With r²SCAN, we obtain for Ir₃Nd [R3̄m, #166] a density of 16.47 g/cc, an energy relative to competing phases of 0 meV/atom and a density of states at the Fermi energy of 0.84 per eV per atom. Calculations on ThPd₂O₄ [I4₁/a, #88] with r²SCAN yield a bulk modulus B of 190 GPa. Calculations on Sc₄TeS₂ [Cmcm, #63] with r²SCAN yield an equilibrium crystal shape (ECS) elongation of 1.17, a flatness of the crystal's equilibrium form of 1.06, a relative area of the most exposed facet family in the Wulff construction of 57 %, an area-weighted mean surface energy from the Wulff construction of 0.786 J/m2, a formation energy of a 5-nanometer particle of -1.449 eV atom⁻¹ and an equilibrium crystal shape (ECS) sphericity Ψ of 0.88. With r²SCAN, we obtain for Y₆TlS₄ [Cmcm, #63] a shear modulus G of 44 GPa and a Young's modulus of elasticity of 111 GPa.